| Formula | Symmetry | System | Method | Polycrystalline longitudinal sound velocity [km s⁻¹] | Transverse sound velocity vt of the polycrystalline aggregate [km s⁻¹] | Debye temperature from elastic wave velocities [K] | lab value |
|---|---|---|---|---|---|---|---|
| Al3GaAs3Sb | Pmm2, #25 | - | GGA-PBEsol | 5.204 | 2.938 | 335.5 | - |
| Al4AsPSb2 | Pm | - | PBE+D3 | 5.471 | 3.136 | 352.3 | - |
| Pb3La | Pm-3m, #221 | fixed LaIn3 cell | CHGNet 0.3.0 (machine-learned potential) | 2.838 | 0.833 | 93.65 | - |
| NaCl-type CdSe | - | - | r²SCAN | 4.073 | 2.184 | 255.0 | CdSe (P63mc): longitudinal speed of sound = 3.86 km/s (single crystal, 300 K, piezoelectrically active mode), transverse speed of sound = 1.59 km/s, Debye temperature = 180 K |
| PdTi | Pm-3m, #221 | fixed HfPd cell | MACE-MPA-0 (machine-learned potential) | 3.695 | 1.539 | 196.3 | - |
| wurtzite SiGe | - | - | GGA-PBE | 6.245 | 3.811 | 446.5 | - |
| Ru2TaTi | Fm-3m, #225 | - | MACE-MPA-0 (machine-learned potential) | 5.029 | 2.227 | 302.3 | - |
| Cu7Ni | Fm-3m | - | EAM (force field) | 4.841 | 2.469 | 362.6 | - |
| c-Na3PSe4 | - | - | PET-OMAD-S (machine-learned potential) | 3.027 | 1.437 | 167.8 | - |
| In3Zr | Pm-3m, #221 | - | PET-MAD-S 1.6 (machine-learned potential) | 3.220 | 1.243 | 148.9 | - |
| zinc blende MgTe | - | - | MACE-MPA-0 (machine-learned potential) | 3.736 | 1.772 | 183.0 | - |
| cubic perovskite YAlO3 | Pm-3m | - | GGA-PBEsol | 8.694 | 5.203 | 797.2 | YAlO3 (perovskite structure, Pnma): longitudinal speed of sound = 8.12 km/s (polycrystal), transverse speed of sound = 4.57 km/s (polycrystal) |
| IrSi | P213 | - | MACE-MPA-0 (machine-learned potential) | 5.639 | 2.900 | 409.2 | - |
| cubic perovskite CdCsF3 | - | - | PET-OMat-S (machine-learned potential) | 4.007 | 2.121 | 264.6 | longitudinal speed of sound = 4.226 km/s (cubic perovskite, 298 K, Hill average of single-crystal elastic constants, ultrasonic pulse), Debye temperature = 284.2 K (perovskite (cubic), 298 K, from elastic constants, from room-temperature elastic constants, Hill average) |
| La3AlB | Pm-3m | on the lattice of La3AlC | PET-OMat-S (machine-learned potential) | 3.757 | 1.809 | 199.1 | - |
| rock salt InN | Fm-3m, #225 | - | GGA-PBE | 5.912 | 3.397 | 478.1 | InN (P63mc): Debye temperature = 660 K (298 K) |